{"formula": "gaseous SiF2ClI", "case": "name: chlorodifluoroiodosilane", "xc": "ωB97X-D3(BJ)", "Si-F distance (center to ligand) [Å]": 1.579, "Si-Cl distance [Å]": 2.012, "Si-I distance [Å]": 2.375, "Cl-Si-F angle [degrees]": 109, "Cl-Si-I angle [degrees]": 112, "F-Si-F angle [degrees]": 107}
{"formula": "gaseous SiF3(SMe)", "xc": "PBE0-D3(BJ)", "Si-F distance (centre to ligand) [Å]": 1.572, "Si-S distance (centre to ligand) [Å]": 2.080, "intrinsic atomic orbital charge on the central Si [e]": 1.81, "Bader charge on the central Si [e]": 3.19}
{"formula": "gaseous SiFBrI", "case": "name: bromofluoroiodosilyl radical", "xc": "ωB97X-D3(BJ)", "Si-F distance [Å]": 1.597, "Si-Br distance [Å]": 2.204, "Si-I distance [Å]": 2.413, "Br-Si-F angle [degrees]": 107, "Br-Si-I angle [degrees]": 111, "F-Si-I angle [degrees]": 108}
{"formula": "first transition state in the aqueous cleavage of the Si-F bond of Si(OH)F2-F by acid hydrolysis with H3O⁺", "case": "3 further explicit waters, etchant at 1 mol/L, associative path; at this point: Si-O forms", "xc": "B3LYP-D4/C-PCM", "Si-F distance (bond to the leaving group) [Å]": 1.601, "magnitude of the imaginary frequency [cm-1]": 114, "Si-O distance (forming bond) [Å]": 2.223, "angle between the forming bond and the bond to the leaving group [degrees]": 80}
{"formula": "product complex for the gas-phase ligand-exchange reaction GaF3 + Si2H6 → GaHF2 + SiH3SiH2F", "case": "spin singlet", "xc": "ωB97X-D3(BJ)", "Si-F distance (bond that the reaction forms) [Å]": 1.68, "Si-F Mayer bond order (bond that the reaction forms)": 0.82}
{"formula": "Si(OSiH3)3-F in water", "case": "unreacted, with the bond to be attacked shown as a dash", "xc": "B3LYP-D4/C-PCM", "Si-F distance (bond to the leaving group) [Å]": 1.605}
{"formula": "transition structure for formation of TiHF3 and SiF(CH3)3 via gas-phase ligand exchange of TiF4 with SiH(CH3)3", "case": "reaction path with spin multiplicity 1", "xc": "ωB97X-D3(BJ)", "Si-F distance (forming bond) [Å]": 1.93, "Si-F Mayer bond order (forming bond)": 0.47}
{"formula": "gaseous SiFCl2", "case": "name: dichlorofluorosilyl radical", "xc": "ωB97X-D3(BJ)", "Si-F distance [Å]": 1.594, "Si-Cl distance (center to ligand) [Å]": 2.037, "Cl-Si-Cl angle [degrees]": 110, "Cl-Si-F angle [degrees]": 108}
{"formula": "gaseous SiFI3", "xc": "PBE0-D3(BJ)", "Si-F distance [Å]": 1.59, "Si-I distance [Å]": 2.42}
{"formula": "the reactant complex of the gas-phase ligand exchange TiF4 + SiH3N(CH3)2 → Ti(N(CH3)2)F3 + SiH3F", "case": "singlet", "xc": "ωB97X-D3(BJ)", "Si-F distance (bond that the reaction forms) [Å]": 2.94, "Si-F Mayer bond order (bond that the reaction forms)": 0.00}
{"formula": "gaseous SiF2(NCO)⁺", "case": "singlet, cation of: difluoro(isocyanato)silicon", "xc": "ωB97X-D3(BJ)", "Si-F distance (center to ligand) [Å]": 1.533, "Si-N distance [Å]": 1.583, "F-Si-F angle [degrees]": 115, "F-Si-N angle [degrees]": 123}
{"formula": "gaseous SiF(OSiH3)⁻", "case": "doublet, anion of: fluoro(siloxo)silicon", "xc": "ωB97X-D3(BJ)", "Si-F distance (center to ligand) [Å]": 1.703, "Si-O distance (center to ligand) [Å]": 1.741, "F-Si-O angle (at the central atom) [degrees]": 95}